Within r²SCAN+rVV10, NbRuNiAl [F4̄3m] is found to have a density of states within about 0.2 eV of the Fermi level of 0.925 states/eV per atom and a mean Fermi velocity of 2.970 10⁵ m/s.